First-principles data

BaB2C5 (C2) / PBEsol, quasi-harmonic to first order / orientationally averaged linear TEC α at T = 300 K (GGA-PBEsol) 1.8 10⁻⁶/K / PBEsol mean coefficient of linear thermal expansion (CLTE) between 300 and 1000 K 3.2 10⁻⁶/K / PBEsol Grüneisen parameter γ at 300 K 0.37 / isochoric thermal pressure coefficient at 300 K calculated with the PBEsol functional 0.55 MPa/K
La3LuO (Pm-3m) / PBEsol, quasi-harmonic to first order / orientationally averaged linear TEC α at T = 300 K (GGA-PBEsol) 10.7 10⁻⁶/K / PBEsol mean coefficient of linear thermal expansion (CLTE) between 300 and 1000 K 11.5 10⁻⁶/K / PBEsol Grüneisen parameter γ at 300 K 1.22 / isochoric thermal pressure coefficient at 300 K calculated with the PBEsol functional 1.88 MPa/K
Ca3Zn4Ga7 (Immm) / PBEsol, quasi-harmonic to first order / orientationally averaged linear TEC α at T = 300 K (GGA-PBEsol) 22.2 10⁻⁶/K / PBEsol Grüneisen parameter γ at 300 K 1.83 / isochoric thermal pressure coefficient at 300 K calculated with the PBEsol functional 3.95 MPa/K
ZrOsSb (F-43m) / PBEsol, quasi-harmonic to first order / orientationally averaged linear TEC α at T = 300 K (GGA-PBEsol) 7.5 10⁻⁶/K / PBEsol mean coefficient of linear thermal expansion (CLTE) between 300 and 1000 K 7.8 10⁻⁶/K / PBEsol Grüneisen parameter γ at 300 K 1.81
rock-salt LaP / PBEsol, quasi-harmonic to first order / orientationally averaged linear TEC α at T = 300 K (GGA-PBEsol) 8.8 10⁻⁶/K / PBEsol mean coefficient of linear thermal expansion (CLTE) between 300 and 1000 K 9.1 10⁻⁶/K / PBEsol Grüneisen parameter γ at 300 K 1.38 / isochoric thermal pressure coefficient at 300 K calculated with the PBEsol functional 2.03 MPa/K
YbAgAs (P-62m) / PBEsol, quasi-harmonic to first order / orientationally averaged linear TEC α at T = 300 K (GGA-PBEsol) 17.3 10⁻⁶/K / PBEsol mean coefficient of linear thermal expansion (CLTE) between 300 and 1000 K 17.8 10⁻⁶/K / PBEsol Grüneisen parameter γ at 300 K 1.95
CrB-type TaB / PBEsol, quasi-harmonic to first order / orientationally averaged linear TEC α at T = 300 K (GGA-PBEsol) 4.8 10⁻⁶/K / PBEsol mean coefficient of linear thermal expansion (CLTE) between 300 and 1000 K 5.9 10⁻⁶/K / PBEsol Grüneisen parameter γ at 300 K 1.54
PdP3 (Im-3) / PBEsol, quasi-harmonic to first order / orientationally averaged linear TEC α at T = 300 K (GGA-PBEsol) 7.8 10⁻⁶/K / PBEsol mean coefficient of linear thermal expansion (CLTE) between 300 and 1000 K 8.9 10⁻⁶/K / PBEsol Grüneisen parameter γ at 300 K 1.33 / isochoric thermal pressure coefficient at 300 K calculated with the PBEsol functional 2.87 MPa/K
DyZnSn (P63/mmc) / PBEsol, quasi-harmonic to first order / orientationally averaged linear TEC α at T = 300 K (GGA-PBEsol) 12.6 10⁻⁶/K / PBEsol mean coefficient of linear thermal expansion (CLTE) between 300 and 1000 K 12.9 10⁻⁶/K / PBEsol Grüneisen parameter γ at 300 K 1.45 / isochoric thermal pressure coefficient at 300 K calculated with the PBEsol functional 2.63 MPa/K
BaPd2Cd4 (P42/mnm) / PBEsol, quasi-harmonic to first order / orientationally averaged linear TEC α at T = 300 K (GGA-PBEsol) 15.9 10⁻⁶/K / PBEsol mean coefficient of linear thermal expansion (CLTE) between 300 and 1000 K 16.3 10⁻⁶/K / PBEsol Grüneisen parameter γ at 300 K 1.83 / isochoric thermal pressure coefficient at 300 K calculated with the PBEsol functional 3.40 MPa/K
MoGaB (I41/amd) / PBEsol, quasi-harmonic to first order / orientationally averaged linear TEC α at T = 300 K (GGA-PBEsol) 8.2 10⁻⁶/K / PBEsol mean coefficient of linear thermal expansion (CLTE) between 300 and 1000 K 9.2 10⁻⁶/K / PBEsol Grüneisen parameter γ at 300 K 1.83 / isochoric thermal pressure coefficient at 300 K calculated with the PBEsol functional 5.38 MPa/K
Zn3NbN4 (P-43m) / PBEsol, quasi-harmonic to first order / orientationally averaged linear TEC α at T = 300 K (GGA-PBEsol) 4.6 10⁻⁶/K / PBEsol mean coefficient of linear thermal expansion (CLTE) between 300 and 1000 K 6.0 10⁻⁶/K / PBEsol Grüneisen parameter γ at 300 K 0.75 / isochoric thermal pressure coefficient at 300 K calculated with the PBEsol functional 2.06 MPa/K